Calculated properties

formula  space group  system  theory  remark  result
an extra Ar atom in amorphous WSi2  -  in one cell, at the highest saddle of the easiest endless path, with nearby atoms W 2.53, Si 2.72, Si 2.76, W 2.78 Å away, without zero-point energy  RPBE on rescaled r²SCAN geometries  not checked against measurements; for H in metallic glasses such barriers are mostly above the measured ones; a learned potential made the glass  permeation activation energy per atom relative to Ar gas 8.33 eV
Ti at the Σ7 (321)[-111] symmetric tilt grain boundary in fcc Rh  -  1.23 solute atoms per nm²  RPBE  the same calculation in r2SCAN missed its lab check; the solute's site lies off the boundary plane  segregation energy at the most stable site, relative to the most stable site in bulk Rh (negative = bound) -0.03 eV
amorphous InGaZnO4 of low density (4.75 g/cm³)  -  O atom (neighbours Ga at 1.86 Å (which has 4 O), Ga at 1.87 Å (3 O), Ga at 1.94 Å (4 O); 3.0 Å from the defect) at an O vacancy with two H 3.0 Å away (charge +1; as H2; the missing O was bonded to 1 Ga and 2 Zn; the metals nearest to the vacant site are Ga at 1.8 Å, Zn at 2.6 Å, Zn at 2.8 Å, In at 3.1 Å and Ga at 3.7 Å)  LAK on r²SCAN geometries  a learned potential made the glass; the structure isn't a minimum in HSE06; this form is never the stable one in HSE06  s contribution to the local spin moment in the PAW sphere 0.005 electrons; p contribution to the atom's net spin in its projector augmented-wave (PAW) sphere 0.059 electrons
TS3 (Hf(OH)3-OHf(OH)3 + H3PO4, Hf–O cleavage path, HfO2 cluster model, aq.)  -  4 further explicit waters, etchant at 1 mol/L, a path on which the metal first binds the new group; at this point: Hf-O breaks  B3LYP-D4/C-PCM  -  length of the Hf–O bond to the leaving group 2.978 Å; imaginary frequency magnitude 72 cm-1
F-containing a-Al2O3 after O → 2 F exchange at 3.6 O/nm² (rearranged structure)  -  reaction O(surface) + 2 HF(g) → 2 F(surface) + H2O(g), surface unit cell of 1.11 nm²  rev-vdW-DF2//r²SCAN+rVV10  not checked against measurements; a rebuilt layer, which a real surface needn't reach; one patch of a glass that a learned potential made  coverage-averaged reaction energy, 2.7 nm⁻² → this coverage -0.96 eV
HfSiO4  I41/amd  Al on Si's site next to N on O's site, charge +3, C1 symmetry  PBEsol at r²SCAN's lattice  -  d(N–O) at the defect 1.173 Å
tetragonal (P42/nmc) Hf0.5Zr0.5O2 with Sc on 12.5% of the cation sites and W on 6.25% of the cation sites  -  stress-free, one quasi-random Hf13Zr13Sc4W2O64 cell  r²SCAN+rVV10  not checked against measurements; the tetragonal cell is distorted, and is tetragonal only on average  average ion-clamped dielectric constant ε∞ 4.93
Al(CH3CH(CH2)CH3)2(hfac) adsorbed on Al/Cu-terminated η2-CuAl(001) (axes b < c < a)  -  hfac: hexafluoroacetylacetonate  rev-vdW-DF2  this method missed its lab check  adsorption energy E_ads (negative = bound) -3.02 eV; reaction energy of formation from solid aluminum and the gases CH4, H2O, HF and H2 10.02 eV
3C-silicon carbide  F-43m  P–H defect pair (P_Si–H_i), 3C polytype, charge 0, C3v symmetry, local vibrational mode: the 3rd highest of 4 found about its light atoms, mostly of atoms other than the defect's H and P, 2-fold degenerate, in a phonon gap  r2SCAN meta-GGA  its lab check passed, but had no case like this; the defect has a further local mode, which wasn't calculated  harmonic wavenumber 716 cm-1
Na/Al co-doped zinc-blende ZnO (4.17% Na and 4.17% Al, as fractions of cation sites)  -  0 GPa, Zn44Na2Al2O48 quasirandom supercell, single configuration  DFT (PBEsol)  not checked against measurements  a 4.554 Å
amorphous In-Ga-O with In:Ga = 1:2  -  O atom (bonded to 3 Ga; 3.41 Å from the defect) at interstitial H (charge +1; as a hydroxyl; nearest metals Ga at 2.4 Å, In at 2.6 Å, Ga at 3.1 Å, Ga at 3.2 Å and In at 3.2 Å)  LAK on r²SCAN geometries  such values missed their lab check; a learned potential made the glass; includes a lasting rearrangement of the glass  C_Q (e²qQ/h) of ¹⁷O 4.63 MHz
gallium nitride  -  Fe–In defect pair (Fe_Ga–In_Ga), charge +1, spin 2, about Cs symmetry, nucleus: Fe with 4 N at 1.89 to 1.94 Å, part of the defect and with the most spin  DD-PBE0 on HSE06 geometries  transition-metal guests' couplings missed their lab check; the orbital term is left out, and may be large  isotropic ⁵⁷Fe hyperfine coupling constant A_iso -13.7 MHz; iron-57 axial hyperfine constant (A∥ − A_iso)/2 1.06 MHz